Task: estimate the r2SCAN+D3(BJ) result for BiGaSe$_2$Te (P3m1) (-0.8% isotropic strain within the (0001) plane).
Answer: strain normal to the (0001) plane 0.583 %

Task: estimate the HSE06 result for Al$_4$In$_2$As$_5$Sb (P3m1) (-0.5% isotropic strain within the (0001) plane).
Answer: strain normal to the (0001) plane 0.234 %

Q: What does r2SCAN give for Cu6InSn (P-6m2) (-0.75% biaxial strain in the (0001) plane)?
A: The strain normal to the (0001) plane is 0.597 %.

Q: What does HSE06 give for ZnMn2TiO6 (R3) (-1.5% biaxial strain in the (0001) plane)?
A: The strain normal to the (0001) plane is 1.286 %.

Q: What does r2SCAN give for Ru2AgCu4 (R3m) (+1.5% biaxial strain in the (0001) plane)?
A: The strain normal to the (0001) plane is -1.167 %.

Q: What does r2SCAN give for MoV$_3$Nb$_2$ (R$\bar{3}$m) (-1% isotropic strain within the (0001) plane)?
A: The strain normal to the (0001) plane is 1.049 %.

Task: estimate the r2SCAN+D3(BJ) result for ZrW$_3$S$_7$Te (P3m1) (+1.6% isotropic strain within the (0001) plane).
Answer: strain normal to the (0001) plane -0.588 %

Q: What does r2SCAN give for Ga$_5$As$_2$Sb$_3$ (R3m) (-0.75% isotropic strain within the (0001) plane)?
A: The strain normal to the (0001) plane is 0.335 %.

Task: estimate the r2SCAN+D3(BJ) result for MoTiS$_4$ (P$\bar{6}$m2) (+1% isotropic strain within the (0001) plane).
Answer: strain normal to the (0001) plane -0.373 %

Task: estimate the r2SCAN result for Ga3In4As4Sb3 (R3m) (+1% biaxial strain in the (0001) plane).
Answer: strain normal to the (0001) plane -0.517 %

Task: estimate the PBEsol result for wurtzite GeC (P6$_3$mc) (-2.25% isotropic strain within the (0001) plane).
Answer: strain normal to the (0001) plane 0.498 %

Task: estimate the r2SCAN+rVV10 result for HfVS3Te (P3m1) (+3% biaxial strain in the (0001) plane).
Answer: strain normal to the (0001) plane -1.786 %

Task: estimate the r2SCAN+rVV10 result for Al$_3$B$_3$N$_4$As$_2$ (P3m1) (-1.5% isotropic strain within the (0001) plane).
Answer: strain normal to the (0001) plane 0.483 %

Q: What does r2SCAN give for IrRu$_2$O$_6$ (P$\bar{3}$m1) (+1.6% isotropic strain within the (0001) plane)?
A: The strain normal to the (0001) plane is -1.316 %.

Task: estimate the r2SCAN result for Ni$_2$ZrGe (P6$_3$/mmc) (+0.8% isotropic strain within the (0001) plane).
Answer: strain normal to the (0001) plane -0.589 %

Task: estimate the r2SCAN result for SnSi7C2Ge6 (R3m) (-1.6% biaxial strain in the (0001) plane).
Answer: strain normal to the (0001) plane 0.573 %